Calculated properties

1. fluorinated monoclinic HfO2(-111) with a surface F density of 18.3 × 10¹⁴ cm⁻², surface Hf atom (bonded to 4 F and 4 O; 2.2 Å below the adsorbate-free surface's top heavy atom) beside intact adsorbed AsH3, at a coverage of 0.76/nm²: r²SCAN ΔSCF on r²SCAN+rVV10 geometries (remark: its lab check passed, but had no case like this; the surface is metastable, as it has a lower form; its calibration, in a metal, may not carry over; a bond of the surface opens; less sure for a transition metal in a compound) core-level Hf 4f7/2 binding energy (from the vacuum level of the adsorbate-free surface, calibrated to one measured line) 24.79 eV